Sr4TiGeV2O12 (P4/mmm) by r²SCAN+U → average volume per atom 11.5 A^3/atom
sodium iron arsenide NaFe4As2 (P42/mnm) by DFT-r2SCAN → average volume per atom 15.4 A^3/atom
sodium barium indium selenide Na2Ba5In8Se5 (I4/mmm) by DFT-r2SCAN → average volume per atom 32.2 A^3/atom
MgBeSi2N4 (Pc) by DFT-r2SCAN → average volume per atom 9.5 A^3/atom
NaLiMg4GaAlTe8 (P-42m) by r²SCAN+rVV10 → average volume per atom 32.6 A^3/atom
NaY15In15AsO48 (P1) by DFT-HSE06 → average volume per atom 12.8 A^3/atom
stannite Cu2CdSiTe4 by r²SCAN+rVV10 → average volume per atom 27.6 A^3/atom
Si12B4C15 (I-43m) by DFT-HSE06 → average volume per atom 10.0 A^3/atom
cesium silver vanadium selenide CsAg2VSe4 (Ama2) by r²SCAN+rVV10 → average volume per atom 29.1 A^3/atom
hafnium cobalt silicide HfCo2Si2 (Pbcm) by DFT-r2SCAN → average volume per atom 12.8 A^3/atom
KBa11Mn23BP24 (Cm) by HSEsol → average volume per atom 21.1 A^3/atom
TiVGaGeC (Pnma) by DFT-r2SCAN → average volume per atom 13.7 A^3/atom
Zr3Co4Al8 (Fm-3m) by DFT-r2SCAN → average volume per atom 14.6 A^3/atom
titanium tin molybdenum oxide TiSnMoO7 (P21/c) by r²SCAN+rVV10 → average volume per atom 11.6 A^3/atom
V17Si40 (P1) by DFT-r2SCAN → average volume per atom 13.0 A^3/atom
copper magnesium vanadium oxide CuMg4V3O12 (I-42d) by DFT-r2SCAN → average volume per atom 11.0 A^3/atom